| Crystal | Symmetry | Case | Functional | Remark | CBM effective mass [m_0] |
|---|---|---|---|---|---|
| potassium sodium lithium phosphide K4NaLiP2 | No. 12 | - | DFT (PBEsol) | - | 0.16 |
| magnesium mercury sulfide MgHg3S4 | No. 215 | - | MVS | - | 0.17 |
| NaLi3H4Se4 | No. 3 | - | DFT (r2SCAN) | - | 0.40 |
| Ga2AlAsSe3 | No. 8 | - | WC | doubtful: the gap is so narrow that the bands may be inverted | 0.09 |
| Ga2GeTe | I-42d | - | TASK | - | 0.07 |
| sodium lithium tantalum sulfide NaLiTa2S4 | No. 164 | - | LDA (VWN) | - | 0.52 |
| Cd4Mg3ZnO8 | P1 | - | mBJ | - | 0.37 |
| Li3BrI2 | No. 44 | - | DFT (PBEsol) | - | 0.36 |
| ZrSn3S7Se | No. 6 | - | rVV10 | - | 0.67 |
| AlIn5Sb6 | P31m | - | mBJ | - | 0.04 |
| Pb3S2Se | Immm | - | DFT-LDA | doubtful: the gap is so narrow that the bands may be inverted | 0.12 |
| calcium lead bromide CaPb2Br6 | No. 12 | atomically thin sheet, 2-layer-thick film | r2SCAN+rVV10 | - | 0.54 |
| PtS2Cl2 | C2/m | - | rVV10 | - | 1.05 |
| Ba2MgB2S6 | No. 12 | - | DFT (r2SCAN) | - | 0.71 |
| indium gallium selenide InGaSe3 | No. 11 | atomically thin sheet, 4-layer-thick film | rVV10 | - | 0.25 |
| Ba2Bi3SbO8 | Cm | - | rev-vdW-DF2 | doubtful | 1.64 |
| zinc cadmium mercury oxide Zn3CdHg2O6 | No. 8 | - | DFT (PBEsol) | doubtful: the gap is so narrow that the bands may be inverted | 0.21 |
| Ca2Pb3As3O12Br | P63/m | - | DFT (r2SCAN) | - | 0.98 |
| cadmium aluminum chloride CdAlCl4 | No. 2 | atomically thin sheet, 1-layer | DFT-LDA | - | 0.92 |
| beryllium cadmium telluride BeCd2Te3 | No. 36 | - | hybrid DFT (HSE06) | - | 0.14 |
| indium gallium aluminum arsenide InGa5Al2As8 | No. 5 | - | r2SCAN+rVV10 | - | 0.08 |
| rubidium mercury bromide RbHgBr3 | No. 12 | - | DFT (PBEsol) | - | 0.37 |
| lithium aluminum gallium selenide Li2AlGaSe4 | No. 7 | - | MS1 | - | 0.35 |
| zirconium tin sulfide ZrSnS4 | No. 12 | atomically thin sheet, 2-layer-thick film | HSE06+D3(BJ) | - | 0.70 |
| Mg2Zn2Se3Te | No. 8 | - | hybrid DFT (HSE06) | - | 0.17 |
| dicalcium germanate | No. 70 | - | BEEF-vdW | - | 0.43 |
| InSeO3F | No. 2 | - | DFT (r2SCAN) | - | 0.73 |
| MgZn5STe3Se2 | No. 6 | - | DFT (r2SCAN) | - | 0.15 |
| BaGeP2 | I-42d | - | DFT (PBEsol) | - | 0.34 |
| RhAsP | P21/c | - | SCAN+rVV10 | doubtful | 1.72 |
| InGeTe3 | No. 162 | atomically thin sheet, 2-layer-thick film | DFT (r2SCAN) | doubtful | 0.34 |
| BaSr2CrF8 | P-1 | - | DFT (PBEsol) | doubtful | 6.74 |